First-principles data

a learned potential, quasi-harmonic to first order, on a structure that the potential relaxed and DFT didn't run on NaIn5Se5S3 [R3m, #160] finished: MLIP-predicted CLTE at T = 300 K, averaged over the three axes = 9.1 ×10⁻⁶ K⁻¹, average coefficient of linear thermal expansion between 300 and 1000 K from a machine-learned interatomic potential = 9.6 ×10⁻⁶ K⁻¹, Grüneisen γ (300 K, ML potential) = 1.04, thermal pressure coefficient at 300 K from a machine-learning potential = 1.61 MPa/K, αa(300 K) from a machine-learned interatomic potential = 9.8 ×10⁻⁶ K⁻¹, αb (300 K, MLIP) = 9.8 ×10⁻⁶ K⁻¹
G0W0 from r2SCAN, before the exciton run on BaSr3O4 [Pm-3m, #221] finished: one-shot GW bandgap before subtracting the exciton binding energy = 4.64 eV
PBE run on K2MoTe4 [I-42m, #121] finished: net magnetic moment μ = 0.00 μB/atom
PBEsol+U+V (U and V by linear response) run on Ca3Fe2O5Cl2 [I4/mmm, #139], element: Fe finished: maximum local magnetic moment (PBEsol+U+V) = 3.69 Bohr magnetons
r²SCAN run on Y2Rh3PtSi4 [Ibam, #72] finished: volume per atom = 16.4 Å³ per atom
r2SCAN+rVV10 run on K4H2Se [R-3m] finished: enthalpy of formation = -0.66 eV/atom
PBE run on Re2SbO6 [C2/c, #15] finished: calculated E_gap = 0.00 eV
r²SCAN run on Ti4TaSi3 [I4/mcm, #140] finished: enthalpy of formation = -0.74 eV/atom
r²SCAN run on YCu2 [Imma, #74] finished: net magnetic moment μ = 0.00 μB/atom
r2SCAN+U, with Eu²⁺ and U = 5 eV run on CaEu3Se4 [Cmmm] finished: position of the lowest unoccupied 4f level (r2SCAN+U) = 10.7 eV, uppermost filled 4f level position calculated with r2SCAN + Hubbard U = 0.4 eV
r²SCAN run on NaCuNb2S4 [P3m1] finished: D_calc = 4.86 g/cc, signed distance to the hull of all other phases (positive above) = 36 meV/atom, cohesive energy = 4.90 eV/atom
r2SCAN+rVV10 run on Li2Mn2AlP3 [Imm2, #44] finished: net magnetic moment μ = 0.00 μB/atom
r²SCAN run on Zr7Sn [Pm-3, #200], no spin finished: enthalpy of formation = -0.15 eV/atom
r2SCAN+U run on NiFeO3 [R-3, #148] finished: enthalpy of formation = -1.27 eV/atom
LAK run on BaCaZnP2 [Cmc2_1, #36] finished: D_calc = 3.98 g/cc, signed distance to the hull of all other phases (positive above) = -32 meV/atom
PBE run on Cr2MnP [I-42m, #121] finished: enthalpy of formation = -0.34 eV/atom